{"compound": "O(2×2)/Ru(0001) surface with hcp-site O at 1/4 ML coverage", "system": "surface Ru atom (bonded to 9 Ru, and to C of the adsorbate; 1.2 Å below the adsorbate-free surface's top heavy atom; one of 3 alike) beside reacted hexafluorobutadiene (split into F (on Ru) and C4F5 (on O and Ru)), surface concentration Γ = 0.99 nm⁻²", "method": "r²SCAN+rVV10", "remark": "other products may be lower", "min. Ru-Ru bond distance [Å]": 2.55, "longest Ru-Ru bond distance [Å]": 2.76, "length of the Ru-C bond to the adsorbed species [Å]": 2.08}